Crystal	Symmetry	System	Functional	Specific surface energy [J/m2]
ReRuOsB6	P-3m1	(10-12) surface	r²SCAN	2.99
Nb3P (101) surface	No. 82	-	r²SCAN	2.35
full-Heusler Co2MnAl (100) surface	-	-	r²SCAN	2.27
Sn3S4 (221) surface	No. 221	-	r²SCAN+rVV10	0.11